Simulation summary

## La3AuZn2 (P4/mmm)
GGA-PBEsol results
remark: without LO-TO splitting
top zone-centre optical mode: 123 1/cm

## ZnIn2SiO6 (R-3)
HSE06 results
calculated widest DOS gap near the Fermi level E_F: 3.434 eV
calculated energy of the lowest unoccupied state relative to the highest occupied state: 3.434 eV

## Ru2Co3Al5 (P4/mmm), neutral Ru-on-Co antisite (14-fold site), 40-atom cell, from the pure elements
GAM results
remark: doubtful: it includes the strain energy of another functional's geometry
formation enthalpy: -0.32 eV

## LaPtPdIn (P-6m2), Ag substituting for Pt, 1 in 8
WC results
electronic DOS in a window of about ±0.4 eV centered on the Fermi energy: 0.509 states/eV per atom

## Sr8AuAs5 (I-4), La-on-Sr substitution (La_Sr) (site 2 of 2), 1 in 16
TASK results
cell spin magnetic moment: 0.980 Bohr magnetons

## MgZrPdIn (F-43m)
SOGGA results
cell volume per atom: 18.8 Å^3/atom

## SrRhZnIn (R3m), neutral Rh antisite on the In site (Rh_In), 32-atom cell, from the pure elements
HSE06 results
remark: doubtful: it includes the strain energy of another functional's geometry
formation enthalpy: 0.56 eV

## La4PdAg3 (P4/mmm), (110) surface plane, 7.9 Å film
GGA-PBEsol results
vacuum work function: 2.98 eV